Task: estimate the r2SCAN+rVV10 result for the (001) surface plane of monoclinic Na2BiScTe4 (space group P2/m, #10).
Answer: surface energy 0.5 J/m2

Task: estimate the r2SCAN+rVV10 result for the (001) surface of Sr3Cl2F4 (space group P4/nmm).
Answer: surface energy 0.3 J/m2

Q: What does r2SCAN meta-GGA give for the (010) surface of Li18Cd11Sn9AsHS39 (space group P1)?
A: The surface energy is 0.5 J/m2.

Task: estimate the r2SCAN+rVV10 result for the (132) surface plane of orthorhombic HgBe2Te3 (space group Pmn2_1, #31).
Answer: surface energy 0.4 J/m2

Task: estimate the r2SCAN meta-GGA result for the (010) surface plane of orthorhombic Bi2MgS4 (space group Pnma, #62).
Answer: surface energy 0.4 J/m2

Q: What does r2SCAN meta-GGA give for the (131) surface of LaSc2S4 (space group Cmcm)?
A: The surface energy is 0.7 J/m2.

Q: What does r2SCAN meta-GGA give for the (111) surface plane of tetragonal La15AuO24 (space group I4/m, #87)?
A: The surface energy is 0.8 J/m2.

Q: What does r2SCAN meta-GGA give for the (121) surface plane of orthorhombic WNiBe (space group Imma, #74) (no spin)?
A: The surface energy is 3.2 J/m2.

Q: What does r2SCAN meta-GGA give for the (010) surface plane of gamma-cadmium(II) hydroxide?
A: The surface energy is 0.6 J/m2.

Task: estimate the GGA-PBEsol result for the (001) surface of Nb2AuN (space group Cmcm).
Answer: surface energy 2.0 J/m2

Q: What does r2SCAN meta-GGA give for the (010) surface of La3As2S (space group Immm)?
A: The surface energy is 0.7 J/m2.

Task: estimate the r2SCAN+rVV10 result for the (001) surface of MgScInS4 (space group P2/c) (remark: may be polar).
Answer: surface energy 0.9 J/m2

Task: estimate the r2SCAN+rVV10 result for the (101) surface of Al2TeO6 (space group P42/mnm).
Answer: surface energy 1.8 J/m2

Q: What does r2SCAN meta-GGA give for the (111) surface plane of orthorhombic PbCd2O4 (space group Pbam, #55)?
A: The surface energy is 0.9 J/m2.

Q: What does r2SCAN meta-GGA give for the (10-10) surface of LaNiIn (space group P-62m) (no spin)?
A: The surface energy is 1.1 J/m2.

Task: estimate the r2SCAN meta-GGA result for the (01-12) surface plane of rhombohedral Y8C3OSe4 (space group R-3m, #166).
Answer: surface energy 0.8 J/m2

Q: What does r2SCAN meta-GGA give for the (11-1) surface plane of monoclinic aluminium tantalate (space group P2/c, #13)?
A: The surface energy is 1.2 J/m2.

Q: What does r2SCAN meta-GGA give for the (11-3) surface of W2Re (space group C2/m)?
A: The surface energy is 3.3 J/m2.

Q: What does r2SCAN meta-GGA give for the (110) surface of Ag20Bi3TcOF31 (space group Cm)?
A: The surface energy is 0.4 J/m2.

Q: What does r2SCAN+rVV10 give for the (010) surface plane of orthorhombic BiHf5Si5BO24 (space group Imm2, #44)?
A: The surface energy is 1.3 J/m2.

Q: What does r2SCAN meta-GGA give for the (111) surface plane of cubic Pt3In3Sn4 (space group Im-3m, #229)?
A: The surface energy is 0.5 J/m2.

Q: What does r2SCAN meta-GGA give for the (100) surface plane of cubic ThCu4Zn (space group F-43m, #216)?
A: The surface energy is 1.6 J/m2.

Task: estimate the r2SCAN meta-GGA result for the (101) surface of Ba5SrMg2Si4O16 (space group C2/m) (another cut) (remark: may be polar).
Answer: surface energy 1.6 J/m2

Task: estimate the r2SCAN+rVV10 result for the (21-34) surface of (XeF2)(TeF6) (space group R-3).
Answer: surface energy 0.1 J/m2